{"compound": "HoPo", "space_group": "I4/mmm", "system": "+1% biaxial strain in the (001) plane", "method": "HSE03", "theoretical band-gap energy [eV]": 0.0}
{"compound": "Al2Pd", "space_group": "No. 225", "system": "-1.5% (110) biaxial strain, out-of-plane dimension fixed", "method": "HSE", "theoretical band-gap energy [eV]": 0.0}
{"compound": "Hf2InV", "space_group": "No. 123", "method": "revTPSS", "theoretical band-gap energy [eV]": 0.0}
{"compound": "La2PbI2", "space_group": "R-3m", "system": "-0.5% biaxial strain in the (001) plane", "method": "r2SCAN+rVV10", "theoretical band-gap energy [eV]": 0.4}
{"compound": "Pt3Si3Ti2Zr", "space_group": "No. 156", "system": "biaxial ε∥ = -2%, (0001) plane", "method": "r²SCAN", "theoretical band-gap energy [eV]": 1.2}
{"compound": "N4UW", "space_group": "No. 123", "system": "biaxial ε∥ = +1%, (001) plane", "method": "GGA-PBEsol", "theoretical band-gap energy [eV]": 0.0}
{"compound": "Hf2OZr", "space_group": "No. 9", "system": "biaxial ε∥ = +1%, (001) plane", "method": "GGA-PBEsol", "theoretical band-gap energy [eV]": 0.0}
{"compound": "SiV", "space_group": "No. 198", "method": "HISS", "theoretical band-gap energy [eV]": 0.0}
{"compound": "Co2Ni3Pt", "space_group": "No. 166", "method": "GGA-PBEsol", "theoretical band-gap energy [eV]": 0.0}
{"compound": "CaCl6Pd", "space_group": "No. 166", "method": "HSE06+D3", "theoretical band-gap energy [eV]": 2.3}
{"compound": "C6H3I3", "space_group": "P212121", "system": "at 6 GPa", "method": "DSH", "theoretical band-gap energy [eV]": 3.9}
{"compound": "KSrBi", "space_group": "P4/nmm", "method": "DD-RSH-CAM", "theoretical band-gap energy [eV]": 1.3}
{"compound": "SnTe2", "space_group": "Pa-3", "system": "started as pyrite", "method": "TASK", "theoretical band-gap energy [eV]": 0.0}
{"compound": "Hf5N8Zr3", "space_group": "No. 10", "method": "LAK", "theoretical band-gap energy [eV]": 0.0}
{"compound": "AuMn2S4Sn", "space_group": "No. 121", "method": "r²SCAN", "theoretical band-gap energy [eV]": 0.0}
{"compound": "CoGa3Ge2Sc3", "space_group": "No. 189", "method": "HSE12s", "theoretical band-gap energy [eV]": 0.0}